Calculated properties

Ni2FeO4(100) slab (space group Fd-3m) by r²SCAN → surface energy σ 1.32 J/m2
Ti2SnO6 (space group P-31m) by r²SCAN → position of the hole polaron level relative to the valence band edge 1.51 eV, self-trapping energy for holes 0.493 eV